Compound	Symmetry	Case	Method	Result	observed
Fe₅F₁₈	P3̄1m, trigonal	-	r2SCAN+U	calculated direct band gap 1.83 eV	-
LiFeRhSi3	P-3m1	-	r2SCAN	K_0 130 GPa	-
Ti₂Tl₂O₇	Pnma, orthorhombic	-	r2SCAN with the gap of HSE06, with independent particles	extinction coefficient κ of the film at a wavelength of 248 nm 1.60; refractive index n of the film at 248 nm 2.79	-
cubic ZnS	-	temperature: 300	Boltzmann equation in the hybrid HSE06	orientation-averaged phonon thermal conductivity at 300 K calculated with the HSE06 hybrid functional 35.5 W/(m K); smallest principal value of the HSE06 BTE lattice thermal conductivity tensor at 300 K 35.47 W/(m K); anisotropy factor κ_lat(max)/κ_lat(min) at T = 300 K from the BTE with the HSE06 hybrid functional 1.00; average phonon broadening relative to mode frequency at 300 K from the BTE with the HSE06 hybrid functional 1.93 %; off-diagonal share of the lattice thermal conductivity at 300 K in an HSE06 BTE calculation 1.01 %	thermal conductivity = 27 W/(m K) (cubic, single crystal, undoped)